Task: estimate the r2SCAN+rVV10 with HSE06 band edges result for the hexagonal InN(11-20)/tetragonal Ba2CaWO6(001) interface.
Answer: hole barrier from InN into Ba2CaWO6 1.47 eV and electron barrier from Ba2CaWO6 into InN -2.09 eV

Q: What does r2SCAN+rVV10 with HSE06 band edges give for the cubic MgAl2O4(100)/monoclinic NdS2(100) interface (remark: 4f levels left out)?
A: The hole barrier from MgAl2O4 into NdS2 is -2.68 eV and the electron barrier from NdS2 into MgAl2O4 is 3.57 eV.

Q: What does r2SCAN+rVV10 with HSE06 band edges give for P63mc AlN(11-20) on R-3c ScBO3(10-11)?
A: The hole barrier from AlN into ScBO3 is 2.22 eV and the electron barrier from ScBO3 into AlN is 1.55 eV.

Q: What does r2SCAN+rVV10 with HSE06 band edges give for the tetragonal InGaP2(100) [zincblende (110)]/tetragonal AgAlSe2(110) interface, lattice match 2 (remark: this method missed its lab check)?
A: The hole barrier from InGaP2 into AgAlSe2 is 0.83 eV and the electron barrier from AgAlSe2 into InGaP2 is 0.30 eV.